Simulation summary

Within r2SCAN meta-GGA, a stack of HfO2 on In-terminated InAs(001) (interface 2, the lower cation-terminated (001) face of InAs against HfO2) (remark: one small model of the interface; the same calculation in HSE06 missed its lab check) is found to have an energy by which the VBM of amorphous HfO2 lies below the VBM of InAs of 1.65 eV and a conduction band edge offset between InAs and amorphous HfO2 (positive when the InAs edge is lower) of 2.81 eV.

Within HISS, the Al2O3/Si(001) system (interface 1, the upper (001) face of Si against Al2O3) (remark: one small model of the interface; the same calculation in HSE06 missed its lab check) is found to have a hole barrier from Si into amorphous Al2O3 (VBM of Si minus VBM of amorphous Al2O3) of 2.62 eV and a conduction band offset, E_C(a-Al2O3) − E_C(Si) of 2.48 eV.

Within rev-vdW-DF2 with spin-orbit coupling, monolayer H-MoTe2 on a polar monolayer of α-In2Se3-type Ga2S3 (1×1 on 1×1 cells, the polar layer strained to fit, the polar layer's dipole towards H-MoTe2, which lies on its fourfold side) (remark: not checked against measurements) is found to have a valence band offset (H-MoTe2's edge minus the polar layer's) of 0.340 eV, a valence band edge of H-MoTe2 relative to the vacuum below the polar layer of -6.432 eV, a conduction band offset (H-MoTe2's edge minus the polar layer's) of -0.242 eV and a conduction band edge of H-MoTe2 relative to the vacuum below the polar layer of -5.409 eV.

the SiO2/Si(110) system (IF2) was studied in r2SCAN meta-GGA (remark: one small model of the interface; the same calculation in HSE06 missed its lab check), where its hole barrier from Si into amorphous SiO2 (VBM of Si minus VBM of amorphous SiO2) equals 3.02 eV and its conduction band offset, E_C(a-SiO2) − E_C(Si) equals 2.58 eV.

the HfSe2 monolayer supported on a polar α-In2Se3-like Ga2Se3 monolayer (1×1 stacked on 1×1, lattice mismatch accommodated by straining the polar layer, polarized away from HfSe2 with its sixfold-coordinated side in contact) was studied in rev-vdW-DF2 with spin-orbit coupling (remark: not checked against measurements), where its valence-band offset ΔE_v (HfSe2 minus polar layer) equals 0.464 eV, its HfSe2 VB edge position relative to E_vac below the polar layer equals -4.384 eV, its E_CBM(HfSe2) − E_CBM(polar layer) equals -0.321 eV and its energy of the HfSe2 conduction band bottom minus the vacuum energy under the polar layer equals -4.129 eV.

a stack of Si3N4 on the polar faces of Al0.25Ga0.75N (interface 1, the metal face, (0001), of Al0.25Ga0.75N against Si3N4) was studied in TASK (remark: one small model of the interface; the same calculation in HSE06 missed its lab check), where its energy by which the VBM of amorphous Si3N4 lies below the VBM of Al0.25Ga0.75N equals -0.82 eV and its conduction band edge offset between Al0.25Ga0.75N and amorphous Si3N4 (positive when the Al0.25Ga0.75N edge is lower) equals 1.65 eV.

a stack of HfO2 on Ga-terminated GaAs(001) (interface 2, the lower cation-terminated (001) face of GaAs against HfO2) was studied in r2SCAN meta-GGA (remark: one small model of the interface; the same calculation in HSE06 missed its lab check), where its energy by which the VBM of amorphous HfO2 lies below the VBM of GaAs equals 1.66 eV and its conduction band edge offset between GaAs and amorphous HfO2 (positive when the GaAs edge is lower) equals 1.93 eV.

the MoSe2 monolayer supported on a polar α-In2Se3-like Ga2Se3 monolayer ((2×2)/(√3×√3)R30° supercell, polar layer strained to match, polarization pointing toward MoSe2 on its tetrahedral side) was studied in rev-vdW-DF2 with spin-orbit coupling (remark: not checked against measurements), where its valence-band offset ΔE_v (MoSe2 minus polar layer) equals -0.315 eV and its MoSe2 VB edge position relative to E_vac below the polar layer equals -6.467 eV.

the ZrSe2 monolayer supported on a polar α-In2Se3-like In2S3 monolayer (1×1 stacked on 1×1, lattice mismatch accommodated by straining the polar layer, polarized away from ZrSe2 with its sixfold-coordinated side in contact) was studied in r²SCAN+rVV10 (remark: not checked against measurements), where its valence-band offset ΔE_v (ZrSe2 minus polar layer) equals 1.272 eV, its ZrSe2 VB edge position relative to E_vac below the polar layer equals -4.396 eV, its E_CBM(ZrSe2) − E_CBM(polar layer) equals 0.343 eV and its energy of the ZrSe2 conduction band bottom minus the vacuum energy under the polar layer equals -3.582 eV.

Within r²SCAN+rVV10, single-layer WS2 stacked on polar single-layer CuInP2S6 (2×2 WS2 on the Cu-free side of a 1×1 polar layer, the latter strained to match with its dipole pointing away from the interface) (remark: not checked against measurements) is found to have a valence-band offset ΔE_v (WS2 minus polar layer) of 0.743 eV, a WS2 VB edge position relative to E_vac below the polar layer of -5.425 eV, an E_CBM(WS2) − E_CBM(polar layer) of 1.048 eV and an energy of the WS2 conduction band bottom minus the vacuum energy under the polar layer of -3.490 eV.

the HfO2/Ge(001) system (interface 2, the lower (001) face of Ge against HfO2) was studied in r2SCAN meta-GGA (remark: one small model of the interface; the same calculation in HSE06 missed its lab check), where its hole barrier from Ge into amorphous HfO2 (VBM of Ge minus VBM of amorphous HfO2) equals 1.25 eV and its conduction band offset, E_C(a-HfO2) − E_C(Ge) equals 2.93 eV.

a stack of orthorhombic Hf0.5Zr0.5O2(100) on amorphous SiO2 (IF1) was studied in TASK (remark: one small model of the interface; the same calculation in HSE06 missed its lab check), where its valence band offset (VBM of orthorhombic Hf0.5Zr0.5O2 less that of amorphous SiO2) equals 0.56 eV and its conduction band offset (CBM of amorphous SiO2 less that of orthorhombic Hf0.5Zr0.5O2) equals 2.74 eV.

Within HSE06 hybrid DFT, a stack of amorphous Al2O3 on amorphous InGa3Zn2O8 (interface 2) (remark: one small model of the interface; this method missed its lab check) is found to have a valence band offset, E_V(a-InGa3Zn2O8) − E_V(a-Al2O3) of -0.37 eV and an E_CBM(a-Al2O3) − E_CBM(a-InGa3Zn2O8) of 2.95 eV.

Within optB86b-vdW, monolayer H-WTe2 on a polar monolayer of α-In2Se3 (2×2 on √3×√3 cells, rotated by 30°, the polar layer strained to fit, the polar layer's dipole towards H-WTe2, which lies on its fourfold side) (remark: not checked against measurements) is found to have a valence band offset (H-WTe2's edge minus the polar layer's) of 0.337 eV, a valence band edge of H-WTe2 relative to the vacuum below the polar layer of -6.139 eV, a conduction band offset (H-WTe2's edge minus the polar layer's) of 0.555 eV and a conduction band edge of H-WTe2 relative to the vacuum below the polar layer of -4.995 eV.

the WSe2 monolayer supported on a polar α-In2Se3-like Ga2Se3 monolayer (2×2/√3×√3 stacking, 30° rotation, mismatch taken up by the polar layer, its sixfold-coordinated side facing WSe2 and its dipole pointing away) was studied in HSE06 on r²SCAN+rVV10 geometries (remark: not checked against measurements), where its valence-band offset ΔE_v (WSe2 minus polar layer) equals 1.156 eV, its WSe2 VB edge position relative to E_vac below the polar layer equals -4.269 eV, its E_CBM(WSe2) − E_CBM(polar layer) equals 1.335 eV and its energy of the WSe2 conduction band bottom minus the vacuum energy under the polar layer equals -2.232 eV.

a stack of amorphous Al2O3 on monolayer MoS2 (IF1) was studied in TASK (remark: one small model of the interface; the same calculation in HSE06 missed its lab check), where its valence band offset (VBM of monolayer MoS2 less that of amorphous Al2O3) equals 0.03 eV and its conduction band offset (CBM of amorphous Al2O3 less that of monolayer MoS2) equals 4.33 eV.

Within rev-vdW-DF2 with spin-orbit coupling, monolayer HfS2 on a polar monolayer of α-In2Se3-type Ga2S3 (1×1 on 1×1 cells, the polar layer strained to fit, the polar layer's dipole towards HfS2, which lies on its fourfold side) (remark: not checked against measurements) is found to have a valence-band offset ΔE_v (HfS2 minus polar layer) of -0.864 eV, a HfS2 VB edge position relative to E_vac below the polar layer of -7.823 eV and an energy of the HfS2 conduction band bottom minus the vacuum energy under the polar layer of -6.731 eV.

pseudomorphically strained Al0.25Ga0.75N layer on GaN(0001) (heterointerface 1, Ga-polar GaN(0001)/Al0.25Ga0.75N) was studied in HSE06 hybrid DFT (remark: the alloy is an ordered stand-in; this method missed its lab check), where its valence band offset (VBM of GaN less that of Al0.25Ga0.75N) equals 0.22 eV.

a GaSe-type GaTe monolayer on a polar α-In2Se3 monolayer (1×1 on 1×1 cells, the polar layer strained to fit, the polar layer's dipole towards GaSe-type GaTe, which lies on its fourfold side) was studied in HSE06 on r²SCAN+rVV10 geometries (remark: not checked against measurements), where its valence band offset (GaSe-type GaTe's edge minus the polar layer's) equals -0.020 eV, its valence band edge of GaSe-type GaTe relative to the vacuum below the polar layer equals -7.026 eV, its conduction band offset (GaSe-type GaTe's edge minus the polar layer's) equals 0.343 eV and its conduction band edge of GaSe-type GaTe relative to the vacuum below the polar layer equals -5.046 eV.

a stack of amorphous Al2O3 on ZnO(11-20) (IF1) was studied in TASK (remark: one small model of the interface; the same calculation in HSE06 missed its lab check), where its energy by which the VBM of amorphous Al2O3 lies below the VBM of ZnO equals -0.07 eV and its conduction band edge offset between ZnO and amorphous Al2O3 (positive when the ZnO edge is lower) equals 3.97 eV.

an all-amorphous Al2O3/Si3N4 layer stack (IF2) was studied in HISS (remark: one small model of the interface; the same calculation in HSE06 missed its lab check), where its valence band offset, E_V(a-Si3N4) − E_V(a-Al2O3) equals 2.35 eV and its E_CBM(a-Al2O3) − E_CBM(a-Si3N4) equals -1.12 eV.

Within HSE06 hybrid DFT, a stack of SiO2 on Si0.75Ge0.25(001) strained to Si (IF2) (remark: one small model of the interface; the alloy is an ordered stand-in; this method missed its lab check) is found to have an energy by which the VBM of amorphous SiO2 lies below the VBM of Si0.75Ge0.25 of 4.38 eV and a conduction band edge offset between Si0.75Ge0.25 and amorphous SiO2 (positive when the Si0.75Ge0.25 edge is lower) of 2.17 eV.

a stack of SiO2 on Si3N4 (model 2) (IF1) was studied in TASK (remark: one small model of the interface; the same calculation in HSE06 missed its lab check), where its valence band offset, E_V(a-Si3N4) − E_V(a-SiO2) equals 2.67 eV and its E_CBM(a-SiO2) − E_CBM(a-Si3N4) equals 1.31 eV.

Within TASK, a stack of La-doped HfO2/SiO2 on Si(001) (interface 3, the second interface of SiO2 with HfO2) (remark: one small model of the interface; the same calculation in HSE06 missed its lab check) is found to have a valence band offset, E_V(a-SiO2) − E_V(a-HfO2) of -0.98 eV and an E_CBM(a-HfO2) − E_CBM(a-SiO2) of -2.20 eV.

Within TASK, a stack of pseudomorphic GaP on Si(001) (IF2) (remark: the same calculation in HSE06 missed its lab check) is found to have a valence band offset (VBM of Si less that of GaP) of 0.85 eV.

Within HSE06 hybrid DFT, a stack of amorphous SiO2 on β-Ga2O3(-201) (IF2) (remark: one small model of the interface; this method missed its lab check) is found to have a valence band offset (VBM of β-Ga2O3 less that of amorphous SiO2) of 0.36 eV and a conduction band offset (CBM of amorphous SiO2 less that of β-Ga2O3) of 2.92 eV.

monolayer GaS on a polar monolayer of α-In2Se3 (2×2 on √3×√3 cells, rotated by 30°, the polar layer strained to fit, the polar layer's dipole away from GaS, which lies on its sixfold side) was studied in HSE06 on r²SCAN+rVV10 geometries (remark: not checked against measurements), where its valence-band offset ΔE_v (GaS minus polar layer) equals 0.319 eV, its GaS VB edge position relative to E_vac below the polar layer equals -5.431 eV, its E_CBM(GaS) − E_CBM(polar layer) equals 1.959 eV and its energy of the GaS conduction band bottom minus the vacuum energy under the polar layer equals -2.307 eV.

an all-amorphous SiO2/InGaZnO4 layer stack (IF2) was studied in HSE06 hybrid DFT (remark: one small model of the interface; this method missed its lab check), where its valence band offset, E_V(a-InGaZnO4) − E_V(a-SiO2) equals 1.16 eV and its E_CBM(a-SiO2) − E_CBM(a-InGaZnO4) equals 3.69 eV.

Within HISS, a stack of pseudomorphic Si0.75Ge0.25 on Si(001) (interface 1) (remark: the same calculation in HSE06 missed its lab check) is found to have a valence band offset (VBM of Si0.75Ge0.25 less that of Si) of 0.28 eV.

a Si(001) substrate with a SiO2 interfacial layer (IL) under Hf0.5Zr0.5O2 (interface 1, the upper (001) face of Si against SiO2) was studied in HISS (remark: one small model of the interface; the same calculation in HSE06 missed its lab check), where its hole barrier from Si into amorphous SiO2 (VBM of Si minus VBM of amorphous SiO2) equals 4.45 eV and its conduction band offset, E_C(a-SiO2) − E_C(Si) equals 2.68 eV.

a stack of amorphous HfO2 on monolayer WSe2 (IF2) was studied in r²SCAN+rVV10 (remark: one small model of the interface; the same calculation in HSE06 missed its lab check), where its valence band offset (VBM of monolayer WSe2 less that of amorphous HfO2) equals 1.77 eV and its conduction band offset (CBM of amorphous HfO2 less that of monolayer WSe2) equals 1.23 eV.

Within HISS, a Si(001) substrate with a SiO2 interfacial layer (IL) under Al2O3 (interface 1, the upper (001) face of Si against SiO2) (remark: one small model of the interface; the same calculation in HSE06 missed its lab check) is found to have a hole barrier from Si into amorphous SiO2 (VBM of Si minus VBM of amorphous SiO2) of 4.33 eV and a conduction band offset, E_C(a-SiO2) − E_C(Si) of 2.81 eV.